First-principles data

Compound & System & Functional & Remark & Result \\
\hline
initially bare β-Si3N4(10-10), after adsorbing 6.0 Cl per nm² & reaction 1/2 Cl2(g) → Cl(surface), 1.32 nm² cell & HSE06//r2SCAN+rVV10 & not checked against measurements; a rebuilt layer, which a real surface needn't reach & mean reaction energy (from zero up to this coverage) -2.10 eV; mean reaction energy (from 4.5 per nm² up to this coverage) -0.86 eV \\
I-covered Al(111) at a coverage of 1.2 I atoms/nm², starting from the clean surface & reaction 1/2 I2(g) → I(surface), 0.83 nm² slab cell & r2SCAN+rVV10 & this method missed its lab check & mean reaction energy (from zero up to this coverage) -1.46 eV \\
H-covered Cu(100) at a coverage of 1.0 H atoms/nm², starting from the clean surface & reaction H(g) → H(surface), 1.01 nm² slab cell & r2SCAN+rVV10 & this method missed its lab check & mean reaction energy (from zero up to this coverage) -2.62 eV \\
mixed H/Br-terminated Si(100)-(2×1), made from the one-H-per-dimer-atom surface by replacing 5.1 H per nm² with Br & reaction H(surface) + HBr(g) → Br(surface) + H2(g), 1.18 nm² slab cell & HSE06//r2SCAN+rVV10 & r2SCAN+rVV10 missed its lab check on metals & mean reaction energy (from zero up to this coverage) -0.66 eV; mean reaction energy (from 3.4 per nm² up to this coverage) -0.56 eV \\
amorphous HfO2 with 6.7 OH per nm², after replacing 6.7 OH per nm² by Cl & reaction OH(surface) + 1/2 Cl2(g) → Cl(surface) + 1/2 O2(g) + 1/2 H2(g), 1.20 nm² cell & rev-vdW-DF2//r2SCAN+rVV10 & not checked against measurements; a rebuilt layer, which a real surface needn't reach; one patch of a glass that a learned potential made & mean reaction energy (from zero up to this coverage) 1.49 eV \\
slab of Mo(110) with preadsorbed O (0.50 ML, 2×1 pattern, threefold hollow positions) and 7.2 F atoms subsequently adsorbed per nm² & reaction F(g) → F(surface), 1.12 nm² slab cell & r2SCAN+rVV10 & this method missed its lab check; a rebuilt layer, which a real surface needn't reach & mean reaction energy (from zero up to this coverage) -4.90 eV \\
(0001) face of low quartz (SiO$_{2}$), initially adsorbate-free and closed by Si–O–Si linkages, with HBr adsorbed to an areal density of 3.5 nm⁻² & reaction HBr(g) → HBr(surface, split or whole), 1.44 nm² slab cell & rev-vdW-DF2//r2SCAN+rVV10 & not checked against measurements; a rebuilt layer, which a real surface needn't reach & mean reaction energy (from zero up to this coverage) -0.72 eV; mean reaction energy (from 2.8 per nm² up to this coverage) -1.15 eV \\
hydroxylated wurtzite ZnO(0001) with 5.6 bridging OH per nm², after replacing 0.9 OH per nm² by Cl & reaction OH(surface) + 1/2 Cl2(g) → Cl(surface) + 1/2 O2(g) + 1/2 H2(g), 1.08 nm² slab cell & HSE06//r2SCAN+rVV10 & not checked against measurements; a rebuilt layer, which a real surface needn't reach; the polar slab has an unscreened field & mean reaction energy (from zero up to this coverage) 0.41 eV \\
initially bare AlN(10-10), after replacing 1.1 N per nm² by 3 Br each & reaction N(surface) + 3 HBr(g) → 3 Br(surface) + NH3(g), 0.93 nm² cell & HSE06//r2SCAN+rVV10 & not checked against measurements & mean reaction energy (from zero up to this coverage) -4.69 eV \\